Computed values

Compound & Symmetry & System & Method & Remark & Energy of substitution [eV] \\
\hline
rhombohedral IrRh₄ & R-3m, No. 166 & Co_Rh defect (next to 3 Ir and 9 Rh), site fraction 1/28 & GGA-PBEsol & - & 0.25 \\
Ti4Ni4Ge3Si5 & Pm & Pt substituting for Ni (site 1 of 4), 1 in 8 & r2SCAN+rVV10 & - & -0.52 \\
rhombohedral C₄MoNTi₄ & R-3m, No. 166 & W_Mo defect, site fraction 1/4 & r2SCAN+SOC & doubtful: it includes the strain energy of another functional's geometry & 0.05 \\
hexagonal Mn₃Nb₂Rh & P6₃/mmc, No. 194 & Ru_Rh defect, site fraction 1/6 & GAM & doubtful: it includes the strain energy of another functional's geometry & 0.17 \\
In4TeS3 & Pm & Se substituting for Te, 1 in 4 & r2SCAN+SOC & doubtful: it includes the strain energy of another functional's geometry & -0.66 \\
WC-type NNb & P-6m2, No. 187 & Lu_Nb defect, site fraction 1/18 & GGA-PBEsol & - & 0.68 \\
tetragonal LaMg₈Zn₄ & I4/mmm, No. 139 & Al_Zn defect (site 1 of 2), site fraction 1/16 & HSE & - & 0.00 \\
Ti2FeIr2PdAl2 & P-4m2 & Ag substituting for Ir (8-fold site), 1 in 8 & SevenNet-0 (machine-learned potential) & - & 2.59 \\
monoclinic Li₂S₄ThTl₂ & C2/m, No. 12 & Sb_S defect (next to 1 Li), site fraction 1/16 & r²SCAN & - & 3.35 \\
tetragonal MnRh₂S₄ & I4₁/amd, No. 141 & Pt_Rh defect, site fraction 1/8 & LDA & doubtful: it includes the strain energy of another functional's geometry & 0.81 \\
Ta2O5 & Cmmm & Sb substituting for Ta, 1 in 8 & mBEEF & doubtful: it includes the strain energy of another functional's geometry & 5.31 \\
rhombohedral MoTa₆ & R-3m, No. 166 & W_Ta defect (next to 3 Mo and 11 Ta), site fraction 1/24 & MACE-MPA-0 (machine-learned potential) & - & 0.03 \\
chalcopyrite AgAlSe₂ & I-42d, No. 122 & C_Se defect, site fraction 1/16 & optB86b-vdW & doubtful: it includes the strain energy of another functional's geometry & 4.12 \\
rhombohedral Ag₂AlF₆K & R-3, No. 148 & Cs_K defect, site fraction 1/4 & optB88-vdW & doubtful: it includes the strain energy of another functional's geometry & 0.34 \\
HfRhCoIn & I-4m2 & Cu substituting for Rh, 1 in 8 & MACE-MPA-0 (machine-learned potential) & - & 1.26 \\
hexagonal LaPdSi & P6₃/mmc, No. 194 & Sn_Si defect, site fraction 1/8 & r2SCAN+SOC & - & 0.24 \\
monoclinic Ag₄Au₃In₅ & Cm, No. 8 & Cd_In defect (next to 4 Ag, 2 Au and 3 In), site fraction 1/15 & GGA-PBEsol & - & 0.01 \\
monoclinic C₂CoLa & Cc, No. 9 & Ni_Co defect, site fraction 1/8 & MACE-MPA-0 (machine-learned potential) & - & 0.04 \\
rhombohedral Bi₃Se₄ & R-3m, No. 166 & Mg_Bi defect (site 1 of 2), site fraction 1/12 & optPBE-vdW & doubtful: it includes the strain energy of another functional's geometry & -2.10 \\
PtNi3Si2 & P4mm & Al substituting for Si (next to 5 Ni and 4 Pt), 1 in 8 & GGA-PBEsol & - & 0.08 \\
BaPbHf2O6 & Amm2 & In substituting for Hf, 1 in 6 & r2SCAN+rVV10 & doubtful: it includes the strain energy of another functional's geometry & 8.06 \\
triclinic AlAs₆Ga₂In₃ & P1, No. 1 & Si_As defect (site 1 of 3), site fraction 1/18 & r²SCAN & - & 1.68 \\
hexagonal SnTe₂ & P6₃mc, No. 186 & Al_Sn defect, site fraction 1/8 & r2SCAN+D3(BJ) & - & -0.38 \\
trigonal CV₂ & P-3m1, No. 164 & Ag_V defect, site fraction 1/18 & r²SCAN & - & 3.68 \\
ZrNiZn3 & P-1 & Al substituting for Zn (6-fold site), 1 in 18 & GGA-PBEsol & - & -0.42 \\
rhombohedral AgBiTe₂ & R-3m, No. 166 & I_Te defect, site fraction 1/14 & HSE & doubtful: it includes the strain energy of another functional's geometry & 0.16 \\
monoclinic MoO₄Zn & P2/c, No. 13 & Sb_Mo defect, site fraction 1/4 & r2SCAN+D3(BJ) & - & 4.34 \\
Cr3Si & Pm-3n & In substituting for Si, 1 in 8 & PET-MAD-S 1.6 (machine-learned potential) & - & 3.48 \\
monoclinic Br₄F₂OsRb₂ & C2/m, No. 12 & Ta_Os defect, site fraction 1/4 & r²SCAN & - & -5.08 \\
Ca3RhZn3 & P-1 & Zr substituting for Ca (8-fold site), 1 in 12 & PET-OMat-S (machine-learned potential) & - & 0.23 \\
orthorhombic Hf₂NbSi₈Ti & C222, No. 21 & Ta_Hf defect, site fraction 1/8 & BEEF-vdW & doubtful: it includes the strain energy of another functional's geometry & 0.03 \\
rhombohedral S₂Se₂TaW & R3m, No. 160 & Te_Se defect (next to 3 W), site fraction 1/8 & HSE06+D3(BJ) & - & 0.76 \\